Calculated properties

- scotlandite (PbSO<sub>3</sub>), (010) surface, 8.0 Å thick: DFT-PBEsol surface energy per unit area 0.43 J/m^2
- Al<sub>2</sub>S<sub>3</sub> [R-3c]: DFT-PBE E<sub>form</sub> -1.02 eV per atom [expt.: Al2S3 (P61): formation enthalpy -172.9 kcal/mol (298 K, combustion microbomb calorimetry)]